{"compound": "orthorhombic ordered Sn0.5Ge0.5Se", "space_group": "Pmc2_1, orthorhombic", "system": "2D form, 3 layers", "method": "r²SCAN+rVV10", "remark": "doubtful", "conduction band minimum below the vacuum level [eV]": 4.34}